Relaxed structures from a DFT study of the ligand transfer F* + SiCl2(CH3)2 → Cl* + SiFCl(CH3)2, which hands Cl to a top Al atom (originally bonded to 2 O and 2 F) on fluorinated α-Al2O3(0001), with 10.2 F per nm²

They can include metastable forms and reference structures, such as a clean host or a free molecule. Learned potentials proposed many of the starting structures, and made any amorphous part.

A slab (Al56C2Cl2F28H6O70Si), relaxed in r2SCAN+rVV10 with the first 42 atoms held:
165
Lattice="12.5758 0 0 -6.2879 10.891 0 0 0 27.5" pbc="T T F"
F 8.126 1.446 6.001
F 3.639 3.002 6.001
F -0.848 4.56 6
F 7.23 6.113 6.001
F 2.74 7.672 6
F -1.755 9.225 6
F 6.331 10.783 6
Al 0.031 0.167 7.603
Al 8.114 1.724 7.604
Al 3.624 3.28 7.603
Al -0.867 4.836 7.604
Al 7.217 6.391 7.604
Al 2.726 7.947 7.604
Al -1.766 9.503 7.603
F 8.436 0.029 8.319
F 3.944 1.584 8.319
F -0.547 3.14 8.318
F 7.538 4.697 8.318
F 3.046 6.253 8.318
F -1.445 7.808 8.318
F 6.639 9.364 8.318
O 11.106 0.622 8.385
O 1.325 1.072 8.357
O 6.614 2.178 8.385
O 9.409 2.628 8.357
O 2.123 3.734 8.385
O 4.918 4.184 8.357
O -2.368 5.29 8.385
O 0.427 5.74 8.357
O 5.716 6.846 8.385
O -4.065 7.295 8.357
O 1.225 8.402 8.385
O 4.02 8.852 8.357
O -3.267 9.957 8.384
O -0.472 10.407 8.357
Al 5.508 1.033 9.221
Al 1.017 2.589 9.221
Al 9.102 4.145 9.221
Al 4.61 5.701 9.221
Al 0.118 7.257 9.221
Al -4.372 8.813 9.221
Al 3.712 10.369 9.221
Al 2.663 0.471 9.542
Al 10.748 2.027 9.542
Al 6.253 3.581 9.545
Al 1.765 5.137 9.543
Al -2.727 6.693 9.54
Al 5.356 8.248 9.543
Al 0.867 9.805 9.541
O 4.289 0.11 10.469
O 6.814 0.526 10.488
O 9.611 0.9 10.469
O -0.202 1.663 10.467
O 2.323 2.078 10.489
O 5.116 2.454 10.472
O 7.881 3.221 10.469
O 10.404 3.64 10.484
O 0.63 4.01 10.463
O 3.391 4.778 10.47
O 5.914 5.192 10.489
O 8.711 5.568 10.467
O -1.104 6.338 10.459
O 1.426 6.753 10.483
O 4.221 7.123 10.471
O 6.983 7.889 10.469
O -3.069 8.305 10.488
O -0.269 8.682 10.466
O 2.494 9.446 10.47
O 5.017 9.862 10.49
O -4.761 10.235 10.467
Al 0.018 0.01 11.293
Al 8.099 1.566 11.294
Al 3.602 3.123 11.307
Al -0.881 4.682 11.291
Al 7.199 6.231 11.293
Al 2.709 7.786 11.297
Al -1.781 9.345 11.291
Al 5.373 1.032 11.822
Al 0.885 2.588 11.825
Al 8.972 4.141 11.82
Al 4.468 5.694 11.828
Al -0.01 7.256 11.813
Al -4.503 8.808 11.818
Al 3.581 10.366 11.819
O 11.152 0.518 12.636
O 6.662 2.069 12.63
O -0.637 3.252 12.624
O 2.181 3.615 12.626
O -2.322 5.182 12.629
O 0.199 5.614 12.622
O 5.762 6.736 12.631
O -1.522 7.921 12.643
O 1.274 8.298 12.628
O -3.218 9.849 12.629
O -0.692 10.266 12.649
O 8.36 0.139 12.657
O 1.102 0.93 12.656
O 3.863 1.69 12.665
O 9.188 2.484 12.653
O 4.696 4.038 12.654
O 7.46 4.805 12.654
O 2.957 6.356 12.662
O 8.288 7.151 12.652
O 3.799 8.71 12.654
O 6.561 9.475 12.65
Al 2.73 0.566 13.586
Al 10.829 2.141 13.575
Al 6.316 3.68 13.577
Al 1.8 5.216 13.611
Al -2.651 6.789 13.566
Al 5.425 8.349 13.573
Al 0.932 9.903 13.577
Al 12.46 0.019 13.886
Al 7.968 1.563 13.886
Al 3.455 3.11 13.91
Al -0.991 4.673 13.887
Al 7.07 6.225 13.887
Al 2.576 7.776 13.888
Al -1.905 9.338 13.881
O 6.86 0.42 14.735
O 10.458 3.537 14.729
F 0.578 4.176 14.66
O 5.966 5.086 14.738
O 1.471 6.656 14.746
O -3.011 8.193 14.724
O 5.075 9.758 14.736
F 9.527 1.012 14.825
O -0.419 1.536 14.772
O 2.37 1.953 14.776
F 5.042 2.558 14.809
O 7.66 3.075 14.763
O 3.18 4.633 14.77
F 8.629 5.678 14.823
O -1.324 6.19 14.757
F 4.147 7.24 14.809
O 6.763 7.741 14.763
F -0.343 8.79 14.8
O 2.274 9.298 14.766
F -4.832 10.332 14.791
O -2.214 10.845 14.766
Al 5.361 0.864 15.525
Al 8.957 3.985 15.501
Al 4.465 5.542 15.513
Al -0.034 7.088 15.518
Al -4.509 8.647 15.487
Al 3.568 10.211 15.491
Al 0.901 2.265 15.701
F 0.89 3.365 16.938
F 0.823 0.871 17.016
F 8.962 4.186 17.123
F 4.485 5.831 17.12
F -0.077 7.386 17.122
F -4.491 8.893 17.102
F 3.622 10.471 17.11
Cl 5.338 1.142 17.575
H 10.693 1.724 18.031
H -0.865 3.1 18.531
H 5.558 9.652 18.54
Si 0.34 0.948 18.663
C -1.116 2.061 18.732
H -5.361 9.506 19.163
C 6.313 10.113 19.178
Cl 1.983 1.711 19.577
H 11.024 1.994 19.732
H 5.918 10.136 20.197

A slab (Al56C2Cl2F28H6O70Si), relaxed in r2SCAN+rVV10 with the first 42 atoms held:
165
Lattice="12.5758 0 0 -6.2879 10.891 0 0 0 27.5" pbc="T T F"
F 8.126 1.446 6.001
F 3.639 3.002 6.001
F -0.848 4.56 6
F 7.23 6.113 6.001
F 2.74 7.672 6
F -1.755 9.225 6
F 6.331 10.783 6
Al 0.031 0.167 7.603
Al 8.114 1.724 7.604
Al 3.624 3.28 7.603
Al -0.867 4.836 7.604
Al 7.217 6.391 7.604
Al 2.726 7.947 7.604
Al -1.766 9.503 7.603
F 8.436 0.029 8.319
F 3.944 1.584 8.319
F -0.547 3.14 8.318
F 7.538 4.697 8.318
F 3.046 6.253 8.318
F -1.445 7.808 8.318
F 6.639 9.364 8.318
O 11.106 0.622 8.385
O 1.325 1.072 8.357
O 6.614 2.178 8.385
O 9.409 2.628 8.357
O 2.123 3.734 8.385
O 4.918 4.184 8.357
O -2.368 5.29 8.385
O 0.427 5.74 8.357
O 5.716 6.846 8.385
O -4.065 7.295 8.357
O 1.225 8.402 8.385
O 4.02 8.852 8.357
O -3.267 9.957 8.384
O -0.472 10.407 8.357
Al 5.508 1.033 9.221
Al 1.017 2.589 9.221
Al 9.102 4.145 9.221
Al 4.61 5.701 9.221
Al 0.118 7.257 9.221
Al -4.372 8.813 9.221
Al 3.712 10.369 9.221
Al 2.662 0.471 9.542
Al 10.748 2.026 9.543
Al 6.254 3.581 9.545
Al 1.764 5.138 9.542
Al -2.727 6.693 9.54
Al 5.357 8.248 9.543
Al 0.867 9.805 9.542
O 4.289 0.11 10.47
O 6.814 0.526 10.489
O 9.612 0.9 10.47
O -0.201 1.662 10.468
O 2.323 2.077 10.487
O 5.116 2.455 10.472
O 7.882 3.22 10.47
O 10.405 3.639 10.485
O 0.628 4.01 10.462
O 3.392 4.779 10.467
O 5.915 5.192 10.487
O 8.711 5.567 10.466
O -1.104 6.339 10.458
O 1.426 6.753 10.482
O 4.221 7.124 10.469
O 6.984 7.889 10.468
O -3.069 8.306 10.489
O -0.27 8.682 10.467
O 2.494 9.446 10.47
O 5.017 9.862 10.491
O -4.761 10.235 10.468
Al 0.018 0.01 11.295
Al 8.1 1.566 11.295
Al 3.602 3.123 11.301
Al -0.881 4.682 11.291
Al 7.2 6.231 11.292
Al 2.709 7.787 11.296
Al -1.782 9.346 11.295
Al 5.372 1.032 11.823
Al 0.885 2.588 11.824
Al 8.974 4.139 11.82
Al 4.47 5.694 11.825
Al -0.013 7.258 11.813
Al -4.502 8.809 11.819
Al 3.581 10.366 11.821
O 11.154 0.515 12.638
O 6.662 2.069 12.632
O -0.635 3.246 12.628
O 2.185 3.62 12.612
O -2.321 5.181 12.628
O 0.198 5.613 12.618
O 5.762 6.734 12.628
O -1.524 7.923 12.647
O 1.272 8.298 12.629
O 6.562 9.475 12.65
O -3.22 9.852 12.633
O 8.358 0.138 12.657
O 1.102 0.932 12.66
O 3.863 1.692 12.666
O 9.188 2.482 12.654
O 4.699 4.039 12.653
O 7.461 4.804 12.653
O 2.959 6.358 12.658
O 8.29 7.15 12.65
O 3.798 8.708 12.652
O -0.694 10.267 12.654
Al 2.725 0.575 13.592
Al 10.83 2.132 13.583
Al 6.32 3.68 13.577
Al 1.802 5.221 13.598
Al -2.652 6.788 13.57
Al 5.425 8.347 13.57
Al 0.932 9.903 13.58
Al 12.462 0.009 13.891
Al 7.972 1.563 13.888
Al 3.46 3.119 13.898
Al -0.992 4.669 13.885
Al 7.072 6.223 13.884
Al 2.575 7.779 13.888
Al -1.912 9.34 13.887
F 0.596 4.169 14.638
O 6.859 0.423 14.737
O 10.463 3.532 14.727
O 5.966 5.086 14.738
O 1.469 6.654 14.74
O -3.017 8.194 14.73
O 5.072 9.75 14.733
F 9.53 1.009 14.822
O -0.418 1.512 14.791
O 2.362 1.985 14.769
F 5.041 2.562 14.813
O 7.664 3.076 14.765
O 3.177 4.636 14.764
F 8.632 5.676 14.819
O -1.324 6.186 14.755
F 4.143 7.237 14.815
O 6.758 7.738 14.754
F -0.349 8.789 14.813
O 2.273 9.3 14.766
F -4.833 10.334 14.802
O -2.221 10.853 14.768
Al 5.358 0.87 15.518
Al 8.965 3.983 15.505
Al 4.463 5.544 15.508
Al -0.034 7.082 15.519
Al -4.521 8.639 15.495
Al 3.571 10.207 15.5
Al 0.881 2.303 15.684
F 0.525 3.384 16.901
F 1.23 1.05 17.076
F 8.972 4.196 17.124
F 4.439 5.772 17.125
F -0.064 7.336 17.13
F -4.557 8.845 17.111
F 3.61 10.459 17.116
Cl 5.319 1.128 17.575
H -1.101 2.452 18.633
H 3.165 2.674 18.615
H 11.326 0.68 18.678
Si 1.095 1.377 18.767
H 1.779 3.732 18.942
C -0.703 1.537 19.075
C 2.227 2.766 19.166
Cl -4.464 10.565 19.594
H -0.878 1.571 20.153
H 2.474 2.719 20.228
